Formula, Case, Method, Remark, "Reaction energy to form it from the gases CH4, H2O and H2 [eV]"
HCO(ads) on Ru(0001) at a preadsorbed p-cymene coverage of 0.6 nm⁻², "1.59 nm² cell, cymene: p-cymene", RPBE//rev-vdW-DF2, the same calculation in rev-vdW-DF2 missed its lab check on clean surfaces; an adsorbed state may be short-lived, 1.86